Simulation summary

Formula  Space group  Theory  Result
Fe3Ir2Ni6Pd  Pmm2  GAM  calculated energy band gap 0.00 eV
GeV5  P-62m  HSE06  electronic density of states near the Fermi level (within about 0.2 eV) 0.709 states/eV per atom